Computed values

MgLaNi2Si2 in P-3m1 by PBEsol => (ρλ)_ab 10.34 10⁻¹⁶ Ω m², (ρλ)_c 18.55 10⁻¹⁶ Ω m², Poisson's ratio ν<sub>H</sub> in the Hill approximation 0.266, longitudinal sound velocity v<sub>l</sub> (polycrystalline) 5.841 km s⁻¹, shear sound speed (polycrystalline) 3.299 km s⁻¹, Debye temperature derived from elastic moduli 428.4 K
SiAs in I4mm by r2SCAN+rVV10 => (ρλ)_ab 8.145 10⁻¹⁶ Ω m², (ρλ)_c 64.44 10⁻¹⁶ Ω m²
V<sub>2</sub>ZnN (vanadium zinc nitride) in R-3m, on the lattice of Ti2ZnN by PBEsol => (ρλ)_ab 13.60 10⁻¹⁶ Ω m², (ρλ)_c 10.21 10⁻¹⁶ Ω m²
AlZr2Ti in P4/mmm, on the lattice of MgZr2Ti by PBEsol => (ρλ)_ab 10.51 10⁻¹⁶ Ω m², (ρλ)_c 18.43 10⁻¹⁶ Ω m²
La-Pd-Sn compound LaPdSn in P-6m2 by r2SCAN => (ρλ)_ab 33.23 10⁻¹⁶ Ω m², (ρλ)_c 12.53 10⁻¹⁶ Ω m²
Rh-Cu compound RhCu in R-3m by BEEF-vdW => (ρλ)_ab 4.931 10⁻¹⁶ Ω m², (ρλ)_c 5.928 10⁻¹⁶ Ω m²
Hf-Pt-Rh compound Hf<sub>4</sub>PtRh in P4/mmm by PBEsol => (ρλ)_ab 11.06 10⁻¹⁶ Ω m², (ρλ)_c 12.15 10⁻¹⁶ Ω m², Poisson's ratio ν<sub>H</sub> in the Hill approximation 0.325, longitudinal sound velocity v<sub>l</sub> (polycrystalline) 4.053 km s⁻¹, shear sound speed (polycrystalline) 2.063 km s⁻¹, Debye temperature derived from elastic moduli 260.3 K
Ta in Im-3m, +2.4% uniaxial strain along [111], other dimensions held by MS-PBEl => (ρλ)_ab 4.230 10⁻¹⁶ Ω m², (ρλ)_c 4.150 10⁻¹⁶ Ω m², energy relative to the unstrained structure 8.552 meV per atom, uniaxial tensile stress (negative in compression) 6.525 GPa
LaRuCoAs<sub>2</sub> (lanthanum ruthenium cobalt arsenide) in I-4m2 by PBEsol => (ρλ)_ab 23.23 10⁻¹⁶ Ω m², (ρλ)_c 17.29 10⁻¹⁶ Ω m², Poisson's ratio ν<sub>H</sub> in the Hill approximation 0.303, longitudinal sound velocity v<sub>l</sub> (polycrystalline) 4.731 km s⁻¹, shear sound speed (polycrystalline) 2.514 km s⁻¹, Debye temperature derived from elastic moduli 320.2 K
TiAg2Sb in P4/mmm by r2SCAN => (ρλ)_ab 11.98 10⁻¹⁶ Ω m², (ρλ)_c 41.97 10⁻¹⁶ Ω m²
Ag-Ir-Sn compound AgIr<sub>2</sub>Sn<sub>2</sub> in P-3m1 by PBEsol => (ρλ)_ab 8.714 10⁻¹⁶ Ω m², (ρλ)_c 21.49 10⁻¹⁶ Ω m², Poisson's ratio ν<sub>H</sub> in the Hill approximation 0.388, longitudinal sound velocity v<sub>l</sub> (polycrystalline) 4.018 km s⁻¹, shear sound speed (polycrystalline) 1.717 km s⁻¹, Debye temperature derived from elastic moduli 217.7 K
La-Zn-Al compound LaZnAl<sub>3</sub> in I-4m2 by PBEsol => (ρλ)_ab 25.55 10⁻¹⁶ Ω m², (ρλ)_c 27.89 10⁻¹⁶ Ω m², Poisson's ratio ν<sub>H</sub> in the Hill approximation 0.292, longitudinal sound velocity v<sub>l</sub> (polycrystalline) 5.129 km s⁻¹, shear sound speed (polycrystalline) 2.780 km s⁻¹, Debye temperature derived from elastic moduli 339.4 K